Simulation summary

We ran DFT-r2SCAN on S on O's site next to Sc on Hf's site in monoclinic HfO2 (P21/c) (remark: a level of S_O–Sc_Hf may be missing) and found that its ε(3+/+) − Ev is 0.91 eV and its ε(+/−) − Ev is 1.56 eV. When Sc on Hf's site in Ca2Al2Hf2O9 (Pbcn) is calculated with r2SCAN with HSE06 band edges, the zero-phonon line energy E_ZPL for capture of an electron by the defect with charge 0 is 5.31 eV, the structural relaxation energy after a defect of charge 0 captures an electron is 1.29 eV, the mean energy of the phonons coupled to electron capture by a center of charge 0 is 64 meV, the S (Huang–Rhys, lower bound) for e⁻ capture at q = 0 is 20.2, the classical energy barrier to non-radiative electron capture by the defect in charge state 0 is 3.15 eV and the vertical emission energy for radiative electron capture by the 0 state is 4.02 eV. When Mg on Na's site in Na3OCl (Pm-3m) is calculated with DFT-HSE06 (remark: further charges may be stable), the ε(+/0) − Ev is 3.56 eV and the Ec − ε(+/0) is 0.03 eV. When a (1 1 2̄)-oriented C₁₀H₈Br₄CdN₂ surface (P2₁/c, No. 14) (H (out of C₅H₄Br) termination above CH (out of C₃NH₂), CBr (out of CdC₄H₂Br₂), C (out of C₃NH₂), C₂H (out of C₅H₄Br), N, HBr (out of HBr₂) and Cd, from the bulk band edges) is calculated with r2SCAN+rVV10, the ionisation energy is 6.45 eV.